Computed values

Cs3AcV2S8 (P-3m1) by r²SCAN+rVV10 -> formation energy -1.46 eV atom⁻¹
La3Si4 (Cmcm) by r2SCAN -> formation energy -0.68 eV atom⁻¹
La3Zn3In2 (Cmcm) by r2SCAN -> formation energy -0.49 eV atom⁻¹
CrPt2Au (P4/mmm) by r2SCAN -> formation energy -0.22 eV atom⁻¹